formula	method	energy from the start [eV]
Si: silicon with 1 P added and 3 Si removed, in charge state +1, structure e8015f	DFT-r2SCAN	-0.69